Computed values

Ti3In3Al2 (P-62m) by r2SCAN => lattice parameter along the a axis 7.434 Å, lattice constant c 3.088 Å, calculated density 6.090 g/cm^3, average nearest-neighbor distance 2.794 Å, closest atom–atom distance 2.746 Å
Ru6TaTi (P4/mmm), neutral vacant Ru site (next to 8 Ru, 2 Ta and 2 Ti), 32-atom supercell, referenced to the pure elements by r2SCAN+SOC (remark: doubtful: it includes the strain energy of another functional's geometry) => ΔEf 2.0 eV
α′-Ag3In (Pm-3m), Bi substituting for Ag, 1 in 24 by HSE06 (remark: doubtful) => energy of substitution 0.6 eV
Ir6Al2B (Fm-3m), (111) surface, 4.5 Å film by vdW-DF-cx => density of electronic states g(E) within roughly 0.2 eV on either side of the Fermi level 0.997 states/eV per atom
(010) Mg2BaS3 surface (Immm), film thickness 10.3 Å by HSEsol => calculated minimum direct band gap 3.008 eV
Ca2Au3Zn4Sn (P-4m2), neutral Ca vacancy, 30-atom cell, from the pure elements by PET-OMAD-S (machine-learned potential) => ΔEf 3.0 eV
Cu2ICl (P-4m2) by SevenNet-0 (machine-learned potential) => cell volume per atom 24 Å^3/atom
Bi3In4Sb (I4mm) by MACE-MPA-0 (machine-learned potential) => ΔE_mix vs. P4/nmm InBi and P4/nmm InSb 0.252 meV per atom
Zr5TiZn4 (P4/mmm) by HSE06 => calculated band gap Eg 0.0 eV
Ga4MgSr (P-6m2) by r2SCAN+D3(BJ) => density of electronic states g(E) within roughly 0.2 eV on either side of the Fermi level 0.237 states/eV per atom
Co2La2GeSi (P4mm), neutral Ge self-interstitial, 24-atom supercell, referenced to the pure elements by SevenNet-0 (machine-learned potential) => ΔEf 0.6 eV
Ru3NbGe2 (P4/mmm) by vdW-DF-cx (remark: doubtful: it includes the strain energy of another functional's geometry) => ΔHf -0.3 eV per atom